DFT results

compound  system  functional  remark  quadrupole coupling C_Q of ¹⁷O [MHz]  field-gradient asymmetry η
amorphous oxide with a metal composition of In:Ga:Zn = 1:4:1  O atom (bonded to 1 Ga and 3 Zn; 2.13 Å from the defect) at interstitial H (charge +1; as a hydroxyl; nearest metals Zn at 2.4 Å, Ga at 2.5 Å, Ga at 2.5 Å, In at 2.7 Å and In at 2.8 Å)  r²SCAN  such values missed their lab check; a learned potential made the glass; the sign means little, as η is near 1  2.58  0.99